Compound & Space group & System & Method & Result \\
\hline
NiPtCoMn & Pmmm & +1.5% biaxial strain in the (001) plane, other dimensions held & r2SCAN & mean distance to the nearest neighbour 2.636 Å; shortest distance from Co to its first shell of neighbours 2.636 Å; longest distance from Co to its first shell of neighbours 2.694 Å \\
YSH & P6$_{3}$/mmc & +2% biaxial strain in the (11-20) plane, other dimensions held & HSE06 & mean distance to the nearest neighbour 2.412 Å; shortest distance from Y to its first shell of neighbours 2.180 Å; longest distance from Y to its first shell of neighbours 2.205 Å \\
CaIn2O4 & Fd-3m & -3.6% biaxial strain in the (001) plane, other dimensions held & HSE06 & mean distance to the nearest neighbour 2.148 Å; shortest distance from Ca to its first shell of neighbours 2.166 Å; longest distance from Ca to its first shell of neighbours 2.166 Å \\
L21 SnPd$_{2}$Hf & - & on the lattice of TiPd2Sn & r2SCAN & mean distance to the nearest neighbour 2.782 Å; mean distance from the Hf site to its 8 nearest neighbours 2.782 Å \\
Pd$_{2}$MgCa$_{2}$ & Immm & +2.4% biaxial strain in the (001) plane, other dimensions held & r2SCAN & mean distance to the nearest neighbour 2.883 Å; shortest distance from Ca to its first shell of neighbours 3.117 Å; longest distance from Ca to its first shell of neighbours 3.850 Å \\
AgCsPo & P4/nmm & +3% biaxial strain in the (001) plane, other dimensions held & HSE06 & mean distance to the nearest neighbour 3.329 Å; shortest distance from Ag to its first shell of neighbours 3.079 Å; longest distance from Ag to its first shell of neighbours 3.079 Å \\
V2CN & P3m1 & on the lattice of Ta2CN & r2SCAN & mean distance to the nearest neighbour 2.036 Å; mean distance from the V site to its 4 nearest neighbours 2.066 Å \\
ZrCs$_{2}$Br$_{5}$I & I4mm & +1.6% biaxial strain in the (100) plane, other dimensions held & r2SCAN & mean distance to the nearest neighbour 2.959 Å; shortest distance from I to its first shell of neighbours 2.906 Å; longest distance from I to its first shell of neighbours 2.906 Å \\
Mg3Cd2ZnSe6 & P3m1 & on the lattice of Mg3Cd2ZnS6 & r2SCAN & mean distance to the nearest neighbour 2.451 Å; mean distance from the Se site to its 4 nearest neighbours 2.467 Å \\
Al$_{2}$Ru & Fddd & +1% biaxial strain in the (100) plane, other dimensions held & r2SCAN & mean distance to the nearest neighbour 2.590 Å; shortest distance from Al to its first shell of neighbours 2.590 Å; longest distance from Al to its first shell of neighbours 2.753 Å \\
Sr3Lu2O5Te & P4/mmm & on the lattice of Sr3Sc2O5Te & HSE06 & mean distance to the nearest neighbour 2.358 Å; mean distance from the Lu site to its 5 nearest neighbours 2.085 Å \\
AlIn$_{3}$As$_{4}$ & R3m & on the lattice of In3AlP4 & r2SCAN & mean distance to the nearest neighbour 2.485 Å; mean distance from the As site to its 4 nearest neighbours 2.513 Å \\
TiHfSi$_{2}$S$_{8}$ & I-4m2 & -2.25% uniaxial strain along [100], other dimensions held & r2SCAN & mean distance to the nearest neighbour 2.176 Å; shortest distance from Ti to its first shell of neighbours 2.508 Å; longest distance from Ti to its first shell of neighbours 2.606 Å \\
Lu$_{2}$GeMoO$_{8}$ & I-4 & on the lattice of La2GeMoO8 & HSE06 & mean distance to the nearest neighbour 1.907 Å; mean distance from the Lu site to its 8 nearest neighbours 2.484 Å \\
AlCuW & Imma & on the lattice of TaCuAl & r2SCAN & mean distance to the nearest neighbour 2.596 Å; mean distance from the W site to its 16 nearest neighbours 2.937 Å \\
Cd$_{2}$Cs$_{2}$SSe$_{2}$ & C2/m & +2% biaxial strain in the (100) plane, other dimensions held & HSE06 & mean distance to the nearest neighbour 2.829 Å; shortest distance from S to its first shell of neighbours 2.501 Å; longest distance from S to its first shell of neighbours 2.501 Å \\
AcCsSe$_{2}$ & P6$_{3}$/mmc & +1.6% biaxial strain in the (11-20) plane, other dimensions held & r2SCAN & mean distance to the nearest neighbour 3.305 Å; shortest distance from Cs to its first shell of neighbours 3.747 Å; longest distance from Cs to its first shell of neighbours 3.759 Å \\
GaCuGe$_{2}$O$_{6}$ & R3 & on the lattice of CuGaSn2O6 & r2SCAN & mean distance to the nearest neighbour 1.969 Å; mean distance from the Ge site to its 6 nearest neighbours 1.991 Å \\
rhombohedral Bi2Se3 & R-3m & +2.4% uniaxial strain along [11-20], other dimensions held & r2SCAN+D3(BJ) & mean distance to the nearest neighbour 2.896 Å; shortest distance from Bi to its first shell of neighbours 2.850 Å; longest distance from Bi to its first shell of neighbours 3.094 Å \\
Sn$_{2}$Ir & I4/mcm & on the lattice of CoSn2 & r2SCAN & mean distance to the nearest neighbour 2.730 Å; mean distance from the Ir site to its 10 nearest neighbours 2.733 Å \\
ZnLiAsO$_{4}$ & I-4 & on the lattice of LiZnPO4 & HSE06 & mean distance to the nearest neighbour 1.751 Å \\
rhombohedral Sb & R-3m & +2.25% shear strain between [1-100] and [0001] & r2SCAN & mean distance to the nearest neighbour 2.915 Å; shortest distance from Sb to its first shell of neighbours 2.915 Å; longest distance from Sb to its first shell of neighbours 2.925 Å \\
In$_{4}$AsP$_{3}$ & Cm & on the lattice of In4SbP3 & r2SCAN & mean distance to the nearest neighbour 2.614 Å; mean distance from the As site to its 4 nearest neighbours 2.666 Å \\
Al$_{5}$B$_{2}$P$_{2}$Sb$_{5}$ & R3m & on the lattice of Al5B2P2As5 & r2SCAN & mean distance to the nearest neighbour 2.301 Å; mean distance from the Sb site to its first shell of neighbours 2.380 Å \\